First-principles data

At the DFT-LDA level, Fe3Ni3O8 in Imm2 (+1.6% uniaxial strain along [001]) (remark: doubtful) shows a calculated VBM–CBM gap of 0.00 eV. At the r2SCAN meta-GGA level, BiNaF2Br2 in P4mm, tetragonal (under biaxial strain of +1% in the (001) plane) shows a calculated VBM–CBM gap of 2.00 eV.